## Cl2 adsorbed on bare Ir(111), coverage 0.98 per nm², reacted: split into 2 × Cl (on Ir), 1 Cl-Cl bond opened
r2SCAN+rVV10 results
total Bader charge on the initial adsorbate atoms: -0.73 e
ΔΦ: -0.37 eV